## GeBi4Te7 (space group P-3m1), neutral Te self-interstitial, 36-atom cell, chemical potentials of the pure elements
rVV10 results
remark: doubtful
ΔEf: 1.89 eV

## InGa2Al2As5 (space group Cm), neutral vacant As site (next to 1 Ga and 3 In), 30-atom cell, chemical potentials of the pure elements
PBEsol results
remark: doubtful
ΔEf: 1.63 eV